Task: estimate the DFT-PBE result for hexagonal HfN2W(11-20) in P-6m2 (7.4 Å film).
Answer: electron work function 4.22 eV

Q: What does DFT-PBEsol give for rhombohedral N2RuZr(11-20) in R-3m (9.9 Å film)?
A: The electron work function is 4.07 eV.

Q: What does DFT (LDA) give for a slab cut parallel to the (001) plane of Al2CuMg (about 11 Å thick)?
A: The electron work function is 4.36 eV.

Task: estimate the optB88-vdW result for a two-dimensional (2D) nanosheet of trigonal AsIIr in P3m1 (3 layers) (remark: doubtful).
Answer: electron work function 4.45 eV

Task: estimate the DFT (LDA) result for a neutral P vacancy (next to 4 Ti and 2 Zr) in a sheet of ZrTi3Te4P2 (20-atom cell).
Answer: electron work function 5.14 eV

Q: What does DFT-PBEsol give for the (001) surface of Hf2ZrC3 in Immm (9.8 Å film)?
A: The electron work function is 3.58 eV.

Task: estimate the DFT-PBE result for monoclinic Fe2InSb(100) in P2_1 (5.0 Å film).
Answer: electron work function 4.23 eV

Q: What does DFT-PBEsol give for a slab cut parallel to the (11-20) plane of B2Mo (about 11 Å thick, with Nb for the outermost Mo)?
A: The electron work function is 4.84 eV.

Task: estimate the DFT-PBEsol result for CsCl-type AuMg(110) (20.8 Å film).
Answer: electron work function 4.18 eV

Task: estimate the DFT-PBE result for trigonal C3HfTa2(10-10) in P-3m1 (11.1 Å film).
Answer: electron work function 4.45 eV

When VN (Fm-3m) is measured, the work function is 2.75 eV (thermionic emission).
Q: What does DFT (r2SCAN) give for the (10-10) surface of VN in P63/mmc (4.8 Å film)?
A: The electron work function is 4.38 eV.

Task: estimate the optB86b-vdW result for a two-dimensional (2D) nanosheet of orthorhombic ordered W0.5Mo0.5Te2 in Pmn2_1 (3 layers) (remark: doubtful).
Answer: electron work function 4.60 eV

Task: estimate the DFT (LDA) result for orthorhombic B2FeNi(100) in Pmn2_1 (9.2 Å film) (remark: doubtful).
Answer: electron work function 5.30 eV

Task: estimate the r2SCAN+rVV10 result for orthorhombic ordered NiGe0.5Si0.5(010) in Pmc2_1 (16.9 Å film).
Answer: electron work function 4.44 eV

Q: What does DFT-PBE give for orthorhombic CNNb2(100) in Imm2 (7.5 Å film)?
A: The electron work function is 3.95 eV.

Task: estimate the WC result for a sheet of TaWSe4 in C2/m (2 layers).
Answer: electron work function 5.50 eV